Computed values

[LAK on r2SCAN geometries] non-crystalline InGaZnO4 formed by cooling at 3 kelvin per picosecond, O atom (bonded to 1 In and 2 Ga; 3.86 Å from the defect) at an O vacancy (charge +2; the missing O was bonded to 1 In, 1 Ga and 1 Zn; nearest metals Zn at 2.3 Å, Zn at 2.8 Å, Ga at 3.0 Å, Ga at 3.0 Å and In at 3.2 Å) (remark: such values missed their lab check; a learned potential made the glass): ¹⁷O quadrupole coupling constant (C_Q) = 3.77 MHz